First-principles data

[r²SCAN-D4//ωB97X-D3(BJ)] product complex of the gas-phase ligand exchange Co(tmeda)Cl2 + SiH2I2 → Co(tmeda)ClI + SiH2ClI, quartet; tmeda: tetramethylethylenediamine (remark: not checked against measurements): enthalpy at 298 K relative to the separated reactants = -47.1 kJ/mol
[TASK] V_Ge near the pseudomorphic Ge/Si(001) interface, 3.6 Å deep on the Ge side of interface 1, 4 Ge bonds at the site (remark: one site in one model; one charge is only metastable; the same calculation in HSE06 missed its lab check): transition level above valence band of Ge (0/-1) = -0.03 eV